| formula | symmetry | theory | remark | energy of mixing ΔE$_{mix}$ (reference states: Sr$_{2}$LaFe$_{3}$O$_{9}$ and Ca$_{2}$LaFe$_{3}$O$_{9}$, both in space group P$\bar{3}$m1) [meV atom⁻¹] |
|---|---|---|---|---|
| Fe$_{3}$LaCaSrO$_{9}$ | P3m1, no. 156 | r²SCAN | doubtful: the cell and its end members may not have kept one structure | 1.263 |